DFT results

Crystal  Method  Remark  Adsorption energy relative to the free atom (negative = bound) [eV]
single S adatom on clean AlN(10-10)  HSE06+D3(BJ)//r2SCAN+rVV10  not checked against measurements  -3.721
individual In adatom on the bare Ta-terminated (0001) face of θ-phase TaN  r2SCAN+rVV10  this method missed its lab check on metal adatoms; the program warned about an electronic state; the slab's magnetism may be an artefact  -3.477
a single Na adatom on Si(100)-(2×1), with one Cl on each dimer atom  rev-vdW-DF2  the same calculation in r2SCAN+rVV10 missed its lab check on metal adatoms  -2.164
single Pt adatom on Pt(111) with 1/4 ML of adsorbed I  RPBE  the same calculation in r2SCAN+rVV10 missed its lab check on metal adatoms; the adatom is metastable, as it's lower once it enters or rearranges the surface; the added element's arrangement is assumed  -4.494
single Pt adatom on Cu(110) with both in-plane lattice constants reduced by 3%  PBEsol  the same calculation in r2SCAN+rVV10 missed its lab check on metal adatoms; the adatom is metastable, as it's lower once it enters or rearranges the surface  -6.051
a single Ag adatom on Ni(111) under 1.5% of biaxial tension  r2SCAN+rVV10  this method missed its lab check on metal adatoms  -2.824
single Ta adatom on 3% biaxially tensile-strained Mo(110)  RPBE  the same calculation in r2SCAN+rVV10 missed its lab check on metal adatoms  -6.494
single Ir adatom on 1.5% biaxially tensile-strained Ag(111)  PBEsol  the same calculation in r2SCAN+rVV10 missed its lab check on metal adatoms; functionals disagree on its spin  -3.903
one rhodium atom adsorbed on a 1T-phase HfS2 monolayer  r2SCAN+rVV10  this method missed its lab check on metal adatoms  -4.204
single Sn adatom on bare CoSi2(111), ending in a Si-Co-Si trilayer  rev-vdW-DF2  the same calculation in r2SCAN+rVV10 missed its lab check on metal adatoms  -4.367
Ni_1 on monolayer MoSe2  PBEsol  the same calculation in r2SCAN+rVV10 missed its lab check on metal adatoms  -3.594
single Si atom adsorbed on Ir(110)  r2SCAN+rVV10  not checked against measurements; the program warned about an electronic state; the slab's magnetism may be an artefact  -6.963
single Na atom adsorbed on Ru(0001)  PBEsol  the same calculation in r2SCAN+rVV10 missed its lab check on metal adatoms  -2.523
single Ge atom adsorbed on Al(111)  PBEsol  not checked against measurements  -4.019
single Co adatom on one pseudomorphic layer of Ir grown on Rh(111)  PBEsol  the same calculation in r2SCAN+rVV10 missed its lab check on metal adatoms; the added element's arrangement is assumed  -4.635